the aqueous cleavage of the Ge-Ge bond of Ge(OH)2-Ge on an edge of a ten-atom cage cut from germanium and capped with H, as on a (100) face (a cluster model of germanium) by water, 3 further explicit waters, in pure water, an alternative to the lowest path found, direct path with no adduct by ωB97M-V/C-PCM//B3LYP-D4 (remark: this method missed its lab check; ωB97M-V's barriers for Ge and SiGe are far above those from measured etch rates) => Gibbs energy of activation at 25 °C taken as the largest increase from the reactants or any preceding minimum 125.2 kJ/mol
reaction of the F⁻ anion with Si(OSiH3)F2–OSiH3 (model compound for SiO2) that cleaves the Si–O linkage in water, 6 additional explicit H₂O, etchant at 1 mol L⁻¹, associative reaction path by ωB97M-V/SMD//B3LYP-D4 (remark: this method missed its lab check) => Gibbs energy of activation at 25 °C taken as the largest increase from the reactants or any preceding minimum 44.9 kJ/mol, base-10 logarithm of the per-bond Eyring rate in s⁻¹ at 25 °C and an etchant concentration of 1 mol L⁻¹ 4.9, base-10 logarithm of the second-order rate constant per bond in L/(mol·s) from the Eyring equation at 25 °C and infinite dilution 8.1
aqueous cleavage of the Si-Si bond of SiH(OSiH3)2-SiH3 (a cluster model of silicon's native oxide) by HF2⁻ with NH4⁺, 3 more waters included explicitly, 1 mol dm⁻³ etchant with its components already associated, proceeds associatively by ωB97M-V/SMD//B3LYP-D4 (remark: this method missed its lab check; B3LYP-D4 and ωB97M-V disagree, so the saddle may be misplaced) => Gibbs energy of activation at 25 °C taken as the largest increase from the reactants or any preceding minimum 72.9 kJ/mol, log10 of the pseudo-first-order Eyring rate constant per bond in s⁻¹ at 25 °C and 1 mol/L preassociated etchant 0.0
aqueous cleavage of the Si-H bond of Si-H at a corner of a ten-atom cage cut from silicon and capped with H, as on a (111) face (a cluster model of silicon) by water (helped by NH3), 3 additional explicit H₂O, etchant at 1 mol L⁻¹, associative reaction path by LC-ωPBE-D3(BJ)/SMD//B3LYP-D4 (remark: this method missed its lab check) => Gibbs energy of activation at 25 °C taken as the largest increase from the reactants or any preceding minimum 115.2 kJ/mol, base-10 logarithm of the per-bond Eyring rate in s⁻¹ at 25 °C and an etchant concentration of 1 mol L⁻¹ -7.4
Si-N bond-breaking reaction in wet etching of silicon nitride by aqueous F⁻ (cluster model SiF3-N(SiH3)2), no further explicit waters, etchant at 1 mol/L, associative path by DLPNO-CCSD(T)/CBS//B3LYP-D4 plus ωB97M-V/SMD solvation (remark: this method missed its lab check; rough, as its top isn't a saddle; with so few waters the barrier may be far off; ωB97M-V's Si-N barriers are far below those from measured etch rates) => Gibbs energy of activation at 25 °C taken as the largest increase from the reactants or any preceding minimum 156.0 kJ/mol, base-10 logarithm of the per-bond Eyring rate in s⁻¹ at 25 °C and an etchant concentration of 1 mol L⁻¹ -14.5
Zr–O bond-breaking reaction between HF2⁻ and ZrF3-OSi(OH)3 (zirconium silicate in the cluster approximation) under aqueous conditions, explicit solvation by 3 extra H2O, etchant conc. 1 M, alternate mechanism to the lowest found, via initial addition of the new ligand to the metal by LC-ωPBE-D3(BJ)/SMD//B3LYP-D4 (remark: this method missed its lab check; the metal has fewer neighbors than in many solids, so may react far more easily than its film; the metal may hold too few waters; ωB97M-V's barriers on metals are below measured ones; forms with a further bridge, which can be much lower, were left out) => Gibbs energy of activation at 25 °C taken as the largest increase from the reactants or any preceding minimum 40.0 kJ/mol
Si(NH2)3-NH2 + H2O reaction in aqueous solution (Si–N cleavage, silicon nitride cluster model), +2 explicit H2O, pure H2O, associative by DLPNO-CCSD(T)/CBS//B3LYP-D4 plus ωB97M-V/SMD solvation (remark: this method missed its lab check; ωB97M-V's Si-N barriers are far below those from measured etch rates) => Gibbs energy of activation at 25 °C taken as the largest increase from the reactants or any preceding minimum 89.5 kJ/mol, log10 k (Eyring, per bond, k in s⁻¹, 25 °C, pure water) -2.9
the aqueous cleavage of the Si-N bond of Si(OH)3-NHSi(OH)3 (a cluster model of silicon nitride) by H3PO4, 3 further explicit waters, etchant at 1 mol/L, an alternative to the lowest path found, associative path by ωB97M-V/C-PCM//B3LYP-D4 (remark: this method missed its lab check; ωB97M-V's Si-N barriers are far below those from measured etch rates) => Gibbs energy of activation at 25 °C taken as the largest increase from the reactants or any preceding minimum 35.1 kJ/mol
cleavage of the Si–N bond in the silicon nitride model cluster Si(NHSiH3)F2-NHSiH3 by aqueous OH⁻ in the presence of N(CH3)4⁺, 3 more waters included explicitly, 1 mol dm⁻³ etchant with its components already associated, proceeds associatively by r2SCAN-D4/SMD//B3LYP-D4 (remark: this method missed its lab check; ωB97M-V's Si-N barriers are far below those from measured etch rates) => Gibbs energy of activation at 25 °C taken as the largest increase from the reactants or any preceding minimum 41.4 kJ/mol, log10 of the pseudo-first-order Eyring rate constant per bond in s⁻¹ at 25 °C and 1 mol/L preassociated etchant 5.5
reaction of NH2O⁻(aq) with the low-k SiOCH model cluster Si(OSiH3)(OH)2-CH3 that cleaves the Si–C bond, 3 additional explicit H₂O, etchant at 1 mol L⁻¹, associative reaction path by PBE0-D3(BJ)/SMD//B3LYP-D4 (remark: this method missed its lab check; B3LYP-D4 and ωB97M-V disagree, so the saddle may be misplaced) => Gibbs energy of activation at 25 °C taken as the largest increase from the reactants or any preceding minimum 154.3 kJ/mol, base-10 logarithm of the per-bond Eyring rate in s⁻¹ at 25 °C and an etchant concentration of 1 mol L⁻¹ -14.2
cleavage of the Si–O bond by H3PO4 in water for the Si(OH)2F-OSi(OH)3 cluster model of SiO2, no explicit water beyond the model, etchant concentration 1 mol·L⁻¹, secondary associative path (not the lowest found) by ωB97M-V/SMD//B3LYP-D4 (remark: this method missed its lab check) => Gibbs energy of activation at 25 °C taken as the largest increase from the reactants or any preceding minimum 67.1 kJ/mol
aqueous cleavage of the Si-O bond of Si(OH)2-O in the ring Si(OH)2O(SiH2O)4 (a cluster model of SiO2) by two HF, 3 more waters included explicitly, 1 mol dm⁻³ etchant with its components already associated, proceeds associatively by ωB97M-V/C-PCM//B3LYP-D4 (remark: this method missed its lab check) => Gibbs energy of activation at 25 °C taken as the largest increase from the reactants or any preceding minimum 60.3 kJ/mol, log10 of the pseudo-first-order Eyring rate constant per bond in s⁻¹ at 25 °C and 1 mol/L preassociated etchant 2.2
cleavage of the Cd–S bond by H3PO4 in water for the Cd(OH)(H2O)2-SH cluster model of CdS, microsolvated by 3 additional H2O, c(etchant) = 1 mol/L, direct path without an adduct by PBE0-D3(BJ)/SMD//B3LYP-D4 (remark: this method missed its lab check; the metal has fewer neighbors than in many solids, so may react far more easily than its film; the metal may hold too few waters; ωB97M-V's barriers on metals are below measured ones) => Δ‡G at 25 °C (greatest increase from the reactants or any preceding local minimum, counting those off the path) 58.6 kJ/mol, base-10 logarithm of the per-bond Eyring rate in s⁻¹ at 25 °C and an etchant concentration of 1 mol L⁻¹ 2.5
the aqueous cleavage of the Si-Si bond of Si(SiH3)2F-SiH3 (a cluster model of silicon) by NH2O⁻, 3 further explicit waters, etchant at 1 mol/L, associative path by ωB97M-V/C-PCM//B3LYP-D4 (remark: this method missed its lab check; rough, as its top isn't a saddle) => Δ‡G at 25 °C (greatest increase from the reactants or any preceding local minimum, counting those off the path) 73.2 kJ/mol, base-10 logarithm of the per-bond Eyring rate in s⁻¹ at 25 °C and an etchant concentration of 1 mol L⁻¹ 0.0
cleavage of Ge-O in Ge(OH)3-OH by aqueous H2O2 with retention of its O-O bond, 3 additional explicit H₂O, etchant at 1 mol L⁻¹, associative reaction path by r2SCAN-D4/SMD//B3LYP-D4 (remark: this method missed its lab check) => Gibbs energy of activation at 25 °C taken as the largest increase from the reactants or any preceding minimum 38.8 kJ/mol, base-10 logarithm of the per-bond Eyring rate in s⁻¹ at 25 °C and an etchant concentration of 1 mol L⁻¹ 6.0
the aqueous cleavage of the Ge-N bond of GeF3-NHGe(OH)3 (a cluster model of the oxidised surface of a nitride of Ge) by OH⁻, 3 further explicit waters, etchant at 1 mol/L, associative path by LC-ωPBE-D3(BJ)/SMD//B3LYP-D4 (remark: this method missed its lab check) => Gibbs energy of activation at 25 °C taken as the largest increase from the reactants or any preceding minimum 41.7 kJ/mol, base-10 logarithm of the per-bond Eyring rate in s⁻¹ at 25 °C and an etchant concentration of 1 mol L⁻¹ 5.5
aqueous cleavage of the Si-O bond of Si(OH)F2-OH by two HF, 3 more waters included explicitly, 1 mol dm⁻³ etchant with its components already associated, proceeds associatively by PBE0-D3(BJ)/SMD//B3LYP-D4 (remark: this method missed its lab check) => Gibbs energy of activation at 25 °C taken as the largest increase from the reactants or any preceding minimum 42.9 kJ/mol, log10 of the pseudo-first-order Eyring rate constant per bond in s⁻¹ at 25 °C and 1 mol/L preassociated etchant 5.3
Si-O bond breaking by acid hydrolysis (H3O⁺, aqueous) in the Si(OH)F2-OSiH3 cluster model of SiO2, 4 additional explicit H₂O, etchant at 1 mol L⁻¹, associative reaction path by PBE0-D3(BJ)/SMD//B3LYP-D4 (remark: this method missed its lab check; probably too high, as the hydronium must stay beside the bond) => Gibbs energy of activation at 25 °C taken as the largest increase from the reactants or any preceding minimum 61.7 kJ/mol, base-10 logarithm of the per-bond Eyring rate in s⁻¹ at 25 °C and an etchant concentration of 1 mol L⁻¹ 2.0
the aqueous cleavage of the Sn-O bond of Sn(OH)3-OGa(OH)2(H2O) (a cluster model of an oxide of In, Ga, Zn or Sn, such as IGZO or ITO) by acid hydrolysis with H3O⁺, 3 further explicit waters, etchant at 1 mol/L, hydrolysis by ωB97M-V/C-PCM//B3LYP-D4 (remark: this method missed its lab check; the metal has fewer neighbors than in many solids, so may react far more easily than its film; the metal may hold too few waters; ωB97M-V's barriers on metals are below measured ones; forms with a further bridge, which can be much lower, were left out) => Gibbs energy of activation at 25 °C taken as the largest increase from the reactants or any preceding minimum 55.2 kJ/mol, base-10 logarithm of the per-bond Eyring rate in s⁻¹ at 25 °C and an etchant concentration of 1 mol L⁻¹ 3.1
aqueous reaction of water with the SiO2 model cluster Si(OH)2F-OSiH3 that breaks the Si–O bond, +4 explicit H2O, pure H2O, associative by r2SCAN-D4/SMD//B3LYP-D4 (remark: this method missed its lab check) => Gibbs energy of activation at 25 °C taken as the largest increase from the reactants or any preceding minimum 49.1 kJ/mol, log10 k (Eyring, per bond, k in s⁻¹, 25 °C, pure water) 4.2
wet-etch step in which aqueous OH⁻ breaks the Si-O bond of the SiO2 cluster model Si(OH)2F-OSiH3, 6 additional explicit H₂O, etchant at 1 mol L⁻¹, associative reaction path by PBE0-D3(BJ)/SMD//B3LYP-D4 (remark: this method missed its lab check) => Gibbs energy of activation at 25 °C taken as the largest increase from the reactants or any preceding minimum 59.1 kJ/mol, base-10 logarithm of the per-bond Eyring rate in s⁻¹ at 25 °C and an etchant concentration of 1 mol L⁻¹ 2.4
aqueous cleavage of the Si-O bond of Si-OH at a corner of the cage Si4O6, whose other corners bear H (a cluster model of SiO2) by OH⁻, 3 additional explicit H₂O, etchant at 1 mol L⁻¹, associative reaction path by ωB97M-V/C-PCM//B3LYP-D4 (remark: this method missed its lab check) => Gibbs energy of activation at 25 °C taken as the largest increase from the reactants or any preceding minimum 65.8 kJ/mol, base-10 logarithm of the per-bond Eyring rate in s⁻¹ at 25 °C and an etchant concentration of 1 mol L⁻¹ 1.3
aqueous cleavage of the Si-O bond of SiF3-OAl(OH)3⁻ (a cluster model of a silicate of Al) by acid hydrolysis with H3O⁺, 3 additional explicit H₂O, etchant at 1 mol L⁻¹, associative reaction path by PBE0-D3(BJ)/SMD//B3LYP-D4 (remark: this method missed its lab check; the metal has fewer neighbors than in many solids, so may react far more easily than its film; the metal may hold too few waters; forms with a further bridge, which can be much lower, were left out) => Gibbs energy of activation at 25 °C taken as the largest increase from the reactants or any preceding minimum 46.7 kJ/mol, base-10 logarithm of the per-bond Eyring rate in s⁻¹ at 25 °C and an etchant concentration of 1 mol L⁻¹ 4.6
the aqueous cleavage of the Si-O bond of Si(OH)2F-OSi(OH)3 (a cluster model of SiO2) by HF2⁻, 2 further explicit waters, etchant at 1 mol/L, an alternative to the lowest path found, associative path by LC-ωPBE-D3(BJ)/SMD//B3LYP-D4 (remark: this method missed its lab check) => Gibbs energy of activation at 25 °C taken as the largest increase from the reactants or any preceding minimum 48.6 kJ/mol